With r2SCAN shifted to the HSE06 gap, we obtain for Cr₄BiAgO₁₄ in No. 79 an onset of direct absorption at 1 per μm of 3.23 eV, a calculated onset above band gap of 0.05 eV, an onset of direct absorption at 10 per μm of 3.41 eV, a direct absorption at 589 nm of 0.00 per μm and an efficiency of an ideal solar cell 0.5 μm thick by direct absorption of 2.6 %.

Calculations on beta-V₂Cu₂O₇ with r2SCAN shifted to the HSE06 gap yield an onset of direct absorption at 1 per μm of 3.71 eV, a calculated onset above band gap of 0.14 eV, an onset of direct absorption at 10 per μm of 3.82 eV, a direct absorption at 589 nm of 0.00 per μm and an efficiency of an ideal solar cell 0.5 μm thick by direct absorption of 0.5 %.

With r2SCAN+U shifted to the HSE06 gap, we obtain for YMnAlO5 in Pbam an onset of direct absorption at 1 per μm of 3.99 eV, a calculated onset above band gap of 0.21 eV, an onset of direct absorption at 10 per μm of 4.17 eV, a direct absorption at 589 nm of 0.00 per μm and an efficiency of an ideal solar cell 0.5 μm thick by direct absorption of 0.1 %.

With r2SCAN shifted to the HSE06 gap, we obtain for VBi₂₅O₄₀ in No. 5 an onset of direct absorption at 1 per μm of 3.62 eV, a calculated onset above band gap of 0.66 eV, an onset of direct absorption at 10 per μm of 3.95 eV, a direct absorption at 589 nm of 0.00 per μm and an efficiency of an ideal solar cell 0.5 μm thick by direct absorption of 1.2 %.